With r2SCAN ΔSCF on r2SCAN+rVV10 geometries, we obtain for a surface Zr atom (bonded to 6 O, and to F of the adsorbate; 1.6 Å below the adsorbate-free surface's top heavy atom; one of 3 alike) beside the adsorbed product of the step WF5* → WF4* + F* (earlier: WF6 dissociates at its bond to F) on clean m-ZrO$_2$(-111) (adsorbate coverage of 0.75 per nm²) (remark: its lab check passed, but had no case like this; the product may have lower forms; less sure for a transition metal in a compound) a Zr 3d5/2 core-level shift with respect to the substrate line of 0.31 eV, a ΔBE_initial(Zr 3d5/2) vs. substrate peak of 0.18 eV and a ΔBE_final(Zr 3d5/2) vs. substrate peak of 0.13 eV.